Computed values

When zinc monoxide in P63mc, No. 186 (WZ structure, constant hydrostatic P = 8 GPa, tension ∥ [2-1-10], other σ_ij relaxed, σ and ε referenced to the hydrostatic state at P) is calculated with r²SCAN, the Zn-O bond length (most elongated bond of this type) under a tensile strain of 0% is 1.942 Å, the Zn-O bond length (most elongated bond of this type) under a tensile strain of 1% is 1.944 Å, the Zn-O bond length (most elongated bond of this type) under a tensile strain of 2.5% is 1.947 Å, the Zn-O bond length (most elongated bond of this type) under a tensile strain of 5% is 1.953 Å, the Zn-O bond length (most elongated bond of this type) under a tensile strain of 7.5% is 1.959 Å and the Zn-O bond length (most elongated bond of this type) under a tensile strain of 10% is 1.966 Å.